Simulation summary

| Formula | Symmetry | Functional | Result |
|---|---|---|---|
| Rh6SrSiP3 | P-6m2 | r2SCAN meta-GGA | elastic modulus c11 331 GPa; elastic modulus c12 122 GPa; elastic modulus c13 161 GPa; elastic modulus c33 290 GPa; elastic modulus c44 49.8 GPa |
| In2La | Fd-3m | r2SCAN meta-GGA | wavelength of the reflectance dip 480 nm; dip reflectivity R_dip 50 % |
| V5Rh6Ge | Immm | r2SCAN meta-GGA | partial DOS of V 3d states at EF per eV and V atom 0.52; partial DOS of Rh 4d states at EF per eV and Rh atom 0.19; partial DOS of Ge 4s states at EF per eV and Ge atom 0.017; partial DOS of Ge 4p states at EF per eV and Ge atom 0.072 |
| CeSrK2O4 | P2/m | r2SCAN meta-GGA | computed lowest direct bandgap 2.51 eV |
| VMn3O8 | Cmc2_1 | r2SCAN+U shifted to the HSE06 gap | index of refraction along a at a wavelength of 589 nm 3.04; b-axis refractive index at 589 nm 2.82; refractive index for 589 nm light polarised parallel to the c-axis 2.75 |
| TeSe | Cmcm | r2SCAN+rVV10 | Te 5s orbital occupancy per atom 1.9; occupied Te 5s band centre relative to EF -11.63 eV; Te 5p orbital occupancy per atom 3.8; occupied Te 5p band centre relative to EF -3.70 eV; Se 4p orbital occupancy per atom 4.3; occupied Se 4p band centre relative to EF -3.31 eV |
| bismuth oxysulphide | Pnnm | r2SCAN meta-GGA | elastic modulus c11 71.5 GPa; elastic modulus c12 31.9 GPa; elastic modulus c13 28.1 GPa; elastic modulus c22 127 GPa; elastic modulus c23 38.3 GPa; elastic modulus c33 147 GPa |
| Ga4AuPdY2 | Amm2 | r2SCAN meta-GGA | interband imaginary permittivity ε″ at 3 eV 15; interband imaginary permittivity ε″ at 5 eV 8.9 |